Relaxed structures from a DFT study of Ar on Ag's site at the 1/2⟨110⟩ edge dislocation in Ag (Fm-3m)

They can include metastable forms and reference structures, such as a clean host or a free molecule. Learned potentials proposed many of the starting structures, and made any amorphous part.

The defect in the dipole's cell (Ag743Ar), relaxed in PBEsol with the first 504 atoms held:
744
Lattice="44.7243 0 0 0.0742 28.0606 2.4825 0 0 9.93" pbc="T T T"
Ag 2.851 1.278 0.74
Ag 5.831 1.37 0.713
Ag 8.823 1.406 0.7
Ag 11.834 1.407 0.698
Ag 14.84 1.382 0.706
Ag 21.371 8.113 0.733
Ag 38.652 0.923 0.821
Ag 41.619 1.02 0.801
Ag 44.594 1.149 0.772
Ag 2.205 8.219 0.763
Ag 18.615 8.267 0.823
Ag 4.942 8.344 0.886
Ag 15.89 8.344 0.969
Ag 7.666 8.354 1.034
Ag 10.408 8.318 1.119
Ag 13.159 8.323 1.093
Ag 7.291 3.689 1.427
Ag 10.323 3.689 1.405
Ag 13.361 3.683 1.412
Ag 16.388 3.652 1.448
Ag 1.283 3.509 1.516
Ag 19.396 3.549 1.497
Ag 4.277 3.631 1.471
Ag 28.517 10.221 1.529
Ag 31.339 10.193 1.513
Ag 34.165 10.188 1.512
Ag 36.99 10.206 1.524
Ag 39.812 10.262 1.542
Ag 34.188 3.17 1.587
Ag 37.128 3.201 1.586
Ag 40.073 3.27 1.574
Ag 43.03 3.377 1.551
Ag 25.702 10.288 1.553
Ag 22.903 10.407 1.585
Ag 42.62 10.367 1.566
Ag 0.684 10.513 1.605
Ag 20.121 10.562 1.635
Ag 39.712 17.345 1.584
Ag 3.462 10.659 1.667
Ag 6.243 10.733 1.748
Ag 17.342 10.686 1.708
Ag 42.49 17.479 1.653
Ag 0.55 17.631 1.697
Ag 3.353 17.748 1.724
Ag 6.171 17.817 1.743
Ag 14.646 17.824 1.748
Ag 9.02 10.729 1.817
Ag 11.79 10.718 1.832
Ag 14.562 10.723 1.789
Ag 8.997 17.844 1.758
Ag 11.822 17.844 1.761
Ag 8.808 5.973 2.09
Ag 11.844 5.965 2.076
Ag 14.892 5.957 2.115
Ag 17.975 5.896 2.209
Ag 5.738 5.956 2.161
Ag 41.464 5.625 2.344
Ag 23.972 5.651 2.331
Ag 44.409 5.737 2.311
Ag 21.005 5.773 2.288
Ag 2.676 5.865 2.253
Ag 38.246 19.675 2.345
Ag 29.819 5.511 2.363
Ag 32.726 5.492 2.366
Ag 35.631 5.503 2.367
Ag 38.542 5.545 2.361
Ag 26.904 5.562 2.354
Ag 35.565 12.558 2.35
Ag 38.371 12.588 2.378
Ag 41.173 12.672 2.41
Ag 43.964 12.809 2.443
Ag 7.437 27.154 2.445
Ag 10.408 27.176 2.444
Ag 13.383 27.163 2.445
Ag 2.026 12.96 2.481
Ag 18.78 12.996 2.5
Ag 4.818 13.067 2.527
Ag 40.976 19.775 2.482
Ag 40.269 26.726 2.541
Ag 43.249 26.849 2.509
Ag 1.503 26.981 2.479
Ag 4.472 27.089 2.455
Ag 16.354 27.112 2.452
Ag 7.614 13.105 2.576
Ag 10.404 13.104 2.605
Ag 13.193 13.098 2.594
Ag 15.985 13.076 2.55
Ag 43.745 19.926 2.555
Ag 1.839 20.052 2.575
Ag 4.688 20.14 2.578
Ag 7.549 20.188 2.581
Ag 10.413 20.203 2.584
Ag 13.275 20.193 2.583
Ag 37.287 26.649 2.564
Ag 1.36 1.215 3.238
Ag 4.34 1.331 3.207
Ag 7.325 1.394 3.187
Ag 10.328 1.41 3.181
Ag 13.339 1.399 3.183
Ag 16.335 1.353 3.197
Ag 31.307 7.837 3.17
Ag 34.17 7.833 3.171
Ag 25.595 7.933 3.179
Ag 28.447 7.867 3.174
Ag 37.033 7.854 3.174
Ag 39.893 7.911 3.177
Ag 22.768 8.042 3.195
Ag 42.737 8.008 3.181
Ag 0.821 8.142 3.21
Ag 36.953 14.933 3.188
Ag 39.749 14.986 3.238
Ag 37.169 0.891 3.308
Ag 40.134 0.966 3.295
Ag 43.105 1.082 3.269
Ag 19.987 8.192 3.252
Ag 3.578 8.291 3.299
Ag 42.539 15.107 3.282
Ag 0.601 15.26 3.319
Ag 17.251 8.322 3.375
Ag 6.304 8.363 3.445
Ag 3.395 15.386 3.351
Ag 6.198 15.457 3.383
Ag 9.004 15.478 3.409
Ag 11.808 15.476 3.415
Ag 14.612 15.46 3.395
Ag 0.195 22.325 3.434
Ag 3.134 22.431 3.405
Ag 6.052 22.502 3.391
Ag 8.961 22.537 3.387
Ag 11.866 22.54 3.388
Ag 14.774 22.515 3.392
Ag 14.527 8.338 3.522
Ag 41.941 22.197 3.485
Ag 9.034 8.334 3.572
Ag 11.785 8.315 3.603
Ag 38.895 22.092 3.571
Ag 5.781 3.67 3.93
Ag 8.806 3.692 3.894
Ag 11.843 3.686 3.887
Ag 14.876 3.675 3.91
Ag 41.549 3.32 4.047
Ag 44.516 3.442 4.017
Ag 2.778 3.575 3.977
Ag 17.894 3.609 3.955
Ag 27.108 10.249 4.022
Ag 29.928 10.204 4.002
Ag 32.752 10.188 3.993
Ag 35.578 10.193 3.999
Ag 38.402 10.228 4.015
Ag 24.3 10.341 4.05
Ag 41.218 10.309 4.035
Ag 38.321 17.31 4.025
Ag 35.658 3.181 4.069
Ag 38.599 3.23 4.064
Ag 44.016 10.436 4.065
Ag 21.511 10.482 4.09
Ag 2.073 10.59 4.115
Ag 41.101 17.405 4.104
Ag 18.733 10.634 4.151
Ag 4.852 10.708 4.189
Ag 15.952 10.715 4.233
Ag 43.88 17.557 4.16
Ag 1.949 17.695 4.195
Ag 4.76 17.789 4.216
Ag 7.584 17.835 4.234
Ag 10.41 17.846 4.244
Ag 13.234 17.837 4.239
Ag 16.056 17.802 4.22
Ag 43.327 24.556 4.23
Ag 1.575 24.684 4.197
Ag 4.529 24.784 4.176
Ag 7.472 24.844 4.168
Ag 10.412 24.866 4.168
Ag 13.353 24.854 4.169
Ag 7.633 10.738 4.27
Ag 10.406 10.721 4.314
Ag 13.175 10.72 4.3
Ag 40.337 24.427 4.273
Ag 16.433 5.937 4.64
Ag 7.278 5.972 4.6
Ag 10.327 5.968 4.559
Ag 13.363 5.963 4.571
Ag 19.499 5.839 4.736
Ag 4.199 5.92 4.693
Ag 28.363 5.532 4.842
Ag 31.273 5.498 4.847
Ag 34.178 5.494 4.849
Ag 37.086 5.52 4.848
Ag 25.441 5.602 4.827
Ag 40.001 5.581 4.837
Ag 22.495 5.708 4.795
Ag 42.932 5.678 4.812
Ag 1.173 5.801 4.769
Ag 34.163 12.555 4.823
Ag 36.968 12.568 4.845
Ag 39.773 12.623 4.877
Ag 42.57 12.736 4.909
Ag 0.633 12.886 4.944
Ag 39.609 19.711 4.902
Ag 2.988 27.04 4.948
Ag 5.954 27.127 4.931
Ag 14.869 27.143 4.93
Ag 8.922 27.17 4.926
Ag 11.896 27.174 4.927
Ag 3.421 13.022 4.986
Ag 17.383 13.045 5.007
Ag 6.216 13.094 5.035
Ag 42.354 19.851 5.01
Ag 38.779 26.68 5.037
Ag 41.759 26.784 5.008
Ag 44.739 26.916 4.976
Ag 9.01 13.107 5.078
Ag 11.798 13.101 5.087
Ag 14.588 13.092 5.058
Ag 0.425 19.994 5.052
Ag 3.261 20.101 5.06
Ag 6.118 20.168 5.062
Ag 8.981 20.199 5.065
Ag 11.844 20.201 5.067
Ag 14.705 20.178 5.064
Ag 44.594 1.149 5.736
Ag 2.851 1.278 5.705
Ag 5.831 1.37 5.678
Ag 8.823 1.406 5.665
Ag 11.834 1.407 5.663
Ag 14.84 1.382 5.671
Ag 29.877 7.848 5.654
Ag 32.739 7.832 5.652
Ag 35.602 7.84 5.655
Ag 27.019 7.895 5.659
Ag 38.464 7.878 5.658
Ag 24.177 7.982 5.667
Ag 41.318 7.954 5.66
Ag 21.371 8.113 5.698
Ag 44.147 8.07 5.673
Ag 2.206 8.219 5.728
Ag 38.352 14.95 5.695
Ag 41.145 15.039 5.744
Ag 38.651 0.923 5.786
Ag 41.619 1.02 5.766
Ag 18.615 8.267 5.788
Ag 43.932 15.184 5.784
Ag 1.997 15.329 5.818
Ag 4.796 15.429 5.849
Ag 4.942 8.344 5.851
Ag 15.89 8.344 5.934
Ag 16.013 15.44 5.86
Ag 7.601 15.472 5.88
Ag 10.407 15.479 5.898
Ag 13.21 15.471 5.89
Ag 43.437 22.262 5.939
Ag 1.668 22.382 5.9
Ag 4.594 22.471 5.879
Ag 7.507 22.523 5.871
Ag 10.414 22.542 5.87
Ag 13.32 22.531 5.872
Ag 7.666 8.354 5.999
Ag 40.428 22.137 6.005
Ag 10.408 8.318 6.084
Ag 13.159 8.323 6.058
Ag 4.277 3.631 6.436
Ag 7.291 3.689 6.392
Ag 10.324 3.689 6.37
Ag 13.361 3.683 6.378
Ag 16.388 3.652 6.413
Ag 40.073 3.27 6.54
Ag 43.03 3.377 6.516
Ag 1.283 3.509 6.481
Ag 19.396 3.549 6.462
Ag 28.517 10.221 6.494
Ag 31.34 10.193 6.478
Ag 34.165 10.188 6.477
Ag 36.99 10.206 6.489
Ag 25.702 10.289 6.518
Ag 39.812 10.262 6.507
Ag 42.62 10.367 6.531
Ag 39.712 17.345 6.549
Ag 34.188 3.17 6.552
Ag 37.128 3.201 6.55
Ag 22.903 10.407 6.55
Ag 0.684 10.512 6.57
Ag 20.121 10.562 6.6
Ag 3.462 10.659 6.632
Ag 42.49 17.479 6.618
Ag 8.942 24.859 6.65
Ag 6.243 10.733 6.713
Ag 17.343 10.687 6.673
Ag 0.55 17.631 6.662
Ag 3.353 17.748 6.689
Ag 6.171 17.817 6.708
Ag 8.997 17.844 6.723
Ag 11.822 17.844 6.725
Ag 14.646 17.824 6.713
Ag 41.834 24.489 6.733
Ag 0.092 24.622 6.695
Ag 3.054 24.738 6.667
Ag 6.001 24.819 6.653
Ag 14.825 24.834 6.654
Ag 11.883 24.864 6.651
Ag 9.02 10.73 6.781
Ag 11.79 10.718 6.797
Ag 14.563 10.723 6.754
Ag 38.835 24.379 6.779
Ag 11.843 5.965 7.041
Ag 5.738 5.956 7.126
Ag 8.807 5.973 7.055
Ag 14.893 5.957 7.08
Ag 2.676 5.865 7.218
Ag 17.974 5.896 7.174
Ag 29.819 5.511 7.328
Ag 32.726 5.492 7.331
Ag 35.631 5.503 7.332
Ag 38.542 5.546 7.326
Ag 26.904 5.562 7.319
Ag 41.464 5.625 7.309
Ag 23.972 5.651 7.296
Ag 44.409 5.737 7.276
Ag 21.005 5.773 7.252
Ag 35.565 12.558 7.314
Ag 38.371 12.589 7.343
Ag 38.246 19.675 7.31
Ag 41.173 12.673 7.375
Ag 43.964 12.809 7.408
Ag 2.026 12.96 7.446
Ag 40.976 19.775 7.447
Ag 1.503 26.981 7.444
Ag 4.472 27.089 7.42
Ag 16.354 27.112 7.416
Ag 7.437 27.154 7.41
Ag 10.408 27.176 7.409
Ag 13.383 27.163 7.411
Ag 18.78 12.996 7.465
Ag 4.818 13.067 7.492
Ag 7.614 13.105 7.541
Ag 15.985 13.076 7.515
Ag 43.745 19.926 7.52
Ag 1.839 20.052 7.54
Ag 4.688 20.14 7.543
Ag 7.549 20.188 7.546
Ag 10.413 20.203 7.549
Ag 13.275 20.193 7.548
Ag 37.287 26.649 7.529
Ag 40.269 26.726 7.506
Ag 43.249 26.849 7.474
Ag 10.404 13.104 7.57
Ag 13.192 13.098 7.559
Ag 10.327 1.41 8.146
Ag 13.339 1.398 8.148
Ag 31.307 7.837 8.135
Ag 34.17 7.833 8.136
Ag 25.595 7.933 8.144
Ag 28.447 7.867 8.139
Ag 37.033 7.854 8.139
Ag 39.893 7.911 8.141
Ag 42.737 8.008 8.146
Ag 43.105 1.082 8.234
Ag 1.36 1.215 8.203
Ag 4.34 1.331 8.172
Ag 7.325 1.394 8.152
Ag 16.335 1.353 8.162
Ag 22.768 8.043 8.16
Ag 0.821 8.142 8.175
Ag 19.987 8.192 8.217
Ag 36.954 14.932 8.153
Ag 39.749 14.986 8.203
Ag 42.539 15.107 8.247
Ag 37.169 0.891 8.273
Ag 40.134 0.966 8.26
Ag 3.578 8.291 8.264
Ag 17.251 8.322 8.34
Ag 0.601 15.26 8.284
Ag 3.395 15.386 8.316
Ag 6.198 15.457 8.348
Ag 6.304 8.363 8.41
Ag 9.004 15.478 8.374
Ag 11.808 15.476 8.38
Ag 14.612 15.46 8.36
Ag 41.941 22.198 8.45
Ag 0.196 22.325 8.399
Ag 3.134 22.43 8.37
Ag 6.052 22.502 8.356
Ag 8.961 22.537 8.352
Ag 11.866 22.54 8.353
Ag 14.774 22.515 8.357
Ag 9.034 8.333 8.537
Ag 14.527 8.338 8.487
Ag 38.895 22.092 8.536
Ag 11.785 8.315 8.568
Ag 2.778 3.575 8.942
Ag 17.894 3.609 8.92
Ag 5.782 3.67 8.895
Ag 8.805 3.692 8.86
Ag 11.843 3.686 8.852
Ag 14.877 3.675 8.874
Ag 35.658 3.181 9.034
Ag 38.599 3.23 9.029
Ag 41.55 3.319 9.012
Ag 44.516 3.442 8.982
Ag 27.108 10.249 8.987
Ag 29.928 10.204 8.967
Ag 32.752 10.188 8.958
Ag 35.578 10.193 8.964
Ag 38.402 10.228 8.98
Ag 24.3 10.341 9.015
Ag 41.218 10.309 9
Ag 44.016 10.436 9.03
Ag 38.321 17.309 8.989
Ag 21.51 10.483 9.055
Ag 2.073 10.59 9.08
Ag 18.732 10.634 9.116
Ag 41.101 17.405 9.068
Ag 43.88 17.557 9.124
Ag 4.529 24.783 9.141
Ag 7.472 24.844 9.133
Ag 10.413 24.866 9.133
Ag 13.353 24.854 9.134
Ag 4.852 10.708 9.154
Ag 7.633 10.737 9.235
Ag 15.952 10.715 9.198
Ag 1.949 17.695 9.159
Ag 4.761 17.789 9.18
Ag 7.584 17.835 9.198
Ag 10.41 17.847 9.208
Ag 13.234 17.837 9.203
Ag 16.056 17.802 9.184
Ag 40.337 24.427 9.238
Ag 43.327 24.556 9.195
Ag 1.575 24.684 9.162
Ag 10.405 10.721 9.279
Ag 13.175 10.721 9.265
Ag 10.328 5.968 9.524
Ag 13.363 5.963 9.535
Ag 16.434 5.937 9.606
Ag 7.278 5.973 9.566
Ag 1.173 5.801 9.734
Ag 19.5 5.839 9.701
Ag 4.199 5.92 9.658
Ag 28.363 5.532 9.807
Ag 31.273 5.498 9.812
Ag 34.178 5.494 9.814
Ag 37.086 5.52 9.813
Ag 25.441 5.602 9.792
Ag 40.001 5.581 9.802
Ag 22.495 5.708 9.76
Ag 42.932 5.678 9.777
Ag 34.163 12.555 9.788
Ag 36.968 12.568 9.81
Ag 39.773 12.623 9.842
Ag 42.57 12.736 9.874
Ag 0.633 12.886 9.909
Ag 39.609 19.711 9.866
Ag 44.739 26.916 9.94
Ag 2.988 27.04 9.912
Ag 5.954 27.127 9.895
Ag 14.869 27.143 9.894
Ag 8.921 27.17 9.89
Ag 11.896 27.174 9.892
Ag 3.421 13.022 9.951
Ag 17.383 13.045 9.972
Ag 6.216 13.094 10
Ag 9.01 13.106 10.043
Ag 14.588 13.092 10.023
Ag 42.354 19.851 9.974
Ag 0.425 19.994 10.016
Ag 3.261 20.101 10.024
Ag 6.118 20.168 10.026
Ag 8.981 20.199 10.029
Ag 11.844 20.201 10.031
Ag 14.705 20.178 10.028
Ag 38.779 26.68 10.001
Ag 41.759 26.784 9.972
Ag 11.798 13.101 10.052
Ag 29.877 7.848 10.619
Ag 32.739 7.832 10.617
Ag 35.602 7.84 10.62
Ag 27.019 7.895 10.624
Ag 38.464 7.878 10.623
Ag 24.177 7.982 10.632
Ag 41.318 7.954 10.625
Ag 44.147 8.07 10.638
Ag 38.352 14.95 10.66
Ag 41.145 15.039 10.708
Ag 43.932 15.184 10.748
Ag 1.997 15.329 10.782
Ag 4.796 15.429 10.813
Ag 16.014 15.439 10.824
Ag 7.601 15.472 10.844
Ag 4.595 22.471 10.843
Ag 7.507 22.523 10.835
Ag 10.414 22.542 10.834
Ag 13.32 22.531 10.836
Ag 10.406 15.479 10.862
Ag 13.21 15.471 10.854
Ag 43.437 22.262 10.903
Ag 1.668 22.382 10.864
Ag 40.428 22.137 10.969
Ag 3.054 24.739 11.631
Ag 6.002 24.819 11.617
Ag 14.825 24.834 11.618
Ag 8.943 24.859 11.614
Ag 11.883 24.864 11.615
Ag 38.835 24.379 11.743
Ag 41.834 24.489 11.697
Ag 0.092 24.622 11.659
Ag 17.826 1.313 0.727
Ag 26.772 0.937 0.803
Ag 29.74 0.88 0.814
Ag 32.713 0.86 0.821
Ag 35.69 0.875 0.828
Ag 23.795 1.057 0.779
Ag 20.81 1.192 0.753
Ag 22.386 3.415 1.534
Ag 28.304 3.213 1.575
Ag 31.247 3.177 1.581
Ag 25.356 3.294 1.56
Ag 25.821 17.349 1.584
Ag 23.038 17.497 1.644
Ag 20.262 17.661 1.691
Ag 17.461 17.765 1.723
Ag 30.014 19.718 2.207
Ag 32.774 19.709 2.161
Ag 35.522 19.682 2.217
Ag 32.763 12.553 2.339
Ag 27.303 19.604 2.32
Ag 27.155 12.605 2.387
Ag 29.959 12.565 2.353
Ag 24.355 12.702 2.421
Ag 21.566 12.85 2.457
Ag 24.545 19.781 2.468
Ag 21.78 19.956 2.541
Ag 28.283 26.65 2.548
Ag 25.287 26.756 2.512
Ag 22.298 26.892 2.483
Ag 19.317 27.023 2.467
Ag 18.966 20.075 2.564
Ag 16.128 20.152 2.575
Ag 31.284 26.624 2.556
Ag 34.304 26.632 2.577
Ag 19.317 1.258 3.224
Ag 28.584 14.938 3.194
Ag 31.376 14.931 3.153
Ag 34.162 14.926 3.154
Ag 25.787 15 3.245
Ag 28.249 0.903 3.292
Ag 31.244 0.89 3.312
Ag 34.208 0.87 3.311
Ag 25.29 0.989 3.272
Ag 22.295 1.135 3.255
Ag 22.994 15.136 3.285
Ag 20.209 15.295 3.322
Ag 17.413 15.405 3.359
Ag 23.468 22.229 3.428
Ag 20.561 22.359 3.409
Ag 17.668 22.455 3.396
Ar 26.721 22.151 3.611
Ag 29.921 22.069 3.706
Ag 32.865 22.064 3.684
Ag 35.851 22.057 3.651
Ag 30.006 17.305 3.949
Ag 32.774 17.31 3.924
Ag 23.877 3.351 4.03
Ag 20.89 3.487 4
Ag 27.226 17.31 4.032
Ag 35.544 17.294 3.954
Ag 29.772 3.192 4.062
Ag 32.722 3.178 4.069
Ag 26.831 3.25 4.052
Ag 24.431 17.413 4.099
Ag 21.657 17.593 4.156
Ag 18.864 17.719 4.191
Ag 22.183 24.606 4.207
Ag 19.233 24.724 4.186
Ag 16.292 24.808 4.175
Ag 37.338 24.355 4.322
Ag 25.106 24.52 4.262
Ag 28.393 24.438 4.368
Ag 31.333 24.372 4.353
Ag 34.333 24.351 4.353
Ag 31.404 19.709 4.653
Ag 34.154 19.697 4.66
Ag 31.36 12.56 4.825
Ag 28.666 19.671 4.761
Ag 36.887 19.667 4.759
Ag 25.754 12.645 4.888
Ag 28.556 12.58 4.853
Ag 22.96 12.772 4.922
Ag 25.904 19.643 4.927
Ag 17.834 27.074 4.941
Ag 20.173 12.928 4.959
Ag 23.182 19.896 4.999
Ag 20.382 20.022 5.039
Ag 26.786 26.678 5.005
Ag 23.761 26.856 4.996
Ag 20.802 26.964 4.959
Ag 17.551 20.12 5.053
Ag 32.81 26.643 5.059
Ag 35.802 26.639 5.056
Ag 29.838 26.692 5.063
Ag 32.769 14.928 5.631
Ag 35.558 14.924 5.649
Ag 23.8 1.054 5.741
Ag 20.809 1.194 5.722
Ag 17.825 1.313 5.692
Ag 29.979 14.937 5.653
Ag 27.185 14.963 5.703
Ag 24.389 15.063 5.75
Ag 26.77 0.943 5.762
Ag 29.735 0.878 5.779
Ag 32.725 0.871 5.796
Ag 35.694 0.877 5.795
Ag 21.603 15.221 5.786
Ag 18.813 15.358 5.822
Ag 22.052 22.304 5.902
Ag 19.131 22.412 5.887
Ag 16.223 22.489 5.875
Ag 24.983 22.146 6.037
Ag 37.368 22.064 6.098
Ag 31.36 22.071 6.179
Ag 34.336 22.058 6.162
Ag 28.417 22.075 6.252
Ag 31.389 17.311 6.412
Ag 34.159 17.301 6.415
Ag 28.303 3.211 6.543
Ag 31.244 3.175 6.547
Ag 25.356 3.293 6.527
Ag 22.388 3.414 6.498
Ag 28.613 17.305 6.475
Ag 36.933 17.292 6.468
Ag 25.829 17.339 6.57
Ag 23.049 17.511 6.613
Ag 20.264 17.664 6.657
Ag 17.461 17.766 6.687
Ag 26.724 24.358 6.719
Ag 23.683 24.535 6.714
Ag 20.71 24.669 6.679
Ag 17.763 24.769 6.661
Ag 35.835 24.344 6.824
Ag 29.832 24.382 6.844
Ag 32.832 24.361 6.846
Ag 32.782 19.708 7.127
Ag 30.032 19.702 7.174
Ag 35.524 19.68 7.183
Ag 29.959 12.566 7.317
Ag 32.762 12.553 7.303
Ag 27.294 19.697 7.294
Ag 27.155 12.607 7.352
Ag 24.355 12.703 7.387
Ag 21.566 12.851 7.421
Ag 19.317 27.023 7.434
Ag 24.561 19.791 7.456
Ag 21.786 19.959 7.507
Ag 18.969 20.076 7.528
Ag 16.127 20.152 7.541
Ag 34.311 26.638 7.546
Ag 25.295 26.745 7.468
Ag 28.279 26.65 7.497
Ag 31.315 26.652 7.548
Ag 22.292 26.896 7.458
Ag 31.376 14.928 8.119
Ag 34.163 14.924 8.118
Ag 25.285 0.992 8.241
Ag 22.307 1.122 8.213
Ag 19.318 1.257 8.189
Ag 28.583 14.941 8.159
Ag 25.786 15 8.215
Ag 28.255 0.899 8.262
Ag 31.222 0.862 8.264
Ag 34.207 0.867 8.278
Ag 22.996 15.141 8.251
Ag 20.209 15.297 8.286
Ag 17.414 15.405 8.323
Ag 23.505 22.229 8.411
Ag 20.591 22.36 8.375
Ag 17.675 22.455 8.36
Ag 26.623 22.114 8.495
Ag 35.843 22.056 8.619
Ag 29.879 22.067 8.665
Ag 32.832 22.066 8.661
Ag 30.007 17.302 8.914
Ag 32.776 17.306 8.889
Ag 35.545 17.293 8.918
Ag 26.832 3.248 9.018
Ag 29.775 3.189 9.027
Ag 32.716 3.168 9.031
Ag 23.875 3.351 8.996
Ag 20.894 3.482 8.963
Ag 27.22 17.323 8.996
Ag 24.439 17.432 9.071
Ag 21.659 17.593 9.119
Ag 16.291 24.807 9.139
Ag 18.865 17.72 9.154
Ag 28.247 24.348 9.234
Ag 25.196 24.456 9.183
Ag 22.195 24.605 9.175
Ag 19.234 24.723 9.152
Ag 34.332 24.349 9.321
Ag 31.317 24.367 9.331
Ag 37.339 24.354 9.285
Ag 31.407 19.706 9.621
Ag 34.156 19.696 9.626
Ag 28.667 19.664 9.7
Ag 36.888 19.667 9.724
Ag 28.556 12.579 9.817
Ag 31.361 12.555 9.79
Ag 25.754 12.644 9.854
Ag 22.96 12.772 9.886
Ag 20.172 12.926 9.923
Ag 25.94 19.743 9.87
Ag 26.787 26.714 9.949
Ag 23.796 26.82 9.941
Ag 20.804 26.962 9.927
Ag 17.834 27.073 9.906
Ag 23.181 19.883 9.965
Ag 20.382 20.022 10.002
Ag 17.552 20.12 10.016
Ag 29.776 26.631 9.999
Ag 32.808 26.637 10.028
Ag 35.803 26.638 10.022
Ag 29.984 14.927 10.615
Ag 32.77 14.928 10.597
Ag 35.558 14.923 10.614
Ag 27.184 14.962 10.667
Ag 24.388 15.063 10.713
Ag 21.6 15.214 10.749
Ag 18.812 15.357 10.787
Ag 24.985 22.163 10.847
Ag 19.129 22.411 10.845
Ag 16.222 22.488 10.839
Ag 22.048 22.3 10.872
Ag 28.253 22.067 10.955
Ag 31.319 22.068 11.147
Ag 34.33 22.058 11.12
Ag 37.367 22.063 11.062
Ag 28.628 17.28 11.427
Ag 31.392 17.316 11.377
Ag 34.16 17.301 11.38
Ag 36.933 17.293 11.433
Ag 26.707 24.446 11.631
Ag 20.711 24.667 11.642
Ag 17.76 24.768 11.626
Ag 23.703 24.523 11.668
Ag 29.745 24.326 11.776
Ag 35.835 24.343 11.787
Ag 32.819 24.351 11.803
